First-principles data

We ran PBE+D3(BJ) on a two-dimensional (2D) nanosheet of BiSbTe3 (R3m, #160) (3L) and found that its directionally averaged hole effective mass (harmonic mean) is 0.377 mₑ.
We ran PBE on LiAgI2O6 (P3) and found that its directionally averaged hole effective mass (harmonic mean) is 1.821 mₑ and its maximum zone-centre phonon frequency ω_max of the modelled cell is 744.0 1/cm.
When alpha-cristobalite GeO2 (P41212, #92) is calculated with PBE, the directionally averaged hole effective mass (harmonic mean) is 2.955 mₑ.
We ran PBE+D3(BJ) on ordered W0.5Mo0.5Se2 (C2/m, #12) and found that its directionally averaged hole effective mass (harmonic mean) is 0.897 mₑ.